| compound | symmetry | case | theory | result |
|---|---|---|---|---|
| Lu2ZrRh | P4/mmm, No. 123 | - | r2SCAN | N(E) within ~0.2 eV of EF 0.971 states/eV per atom; average vF 2.990 10⁵ m/s |
| ZrWS2Te2 | P3m1, No. 156 | constrained to the TiWS2Te2 lattice | rVV10 | N(E) within ~0.2 eV of EF 0.563 states/eV per atom |
| Pd3Rh | Pm-3m | - | HSE06 | N(E) within ~0.2 eV of EF 1.211 states/eV per atom |
| Mn2GaB6 | R-3m, No. 166 | - | r2SCAN | N(E) within ~0.2 eV of EF 0.349 states/eV per atom; spin polarization P close to the Fermi level 20.49 %; maximum local spin moment 3.564 Bohr magnetons |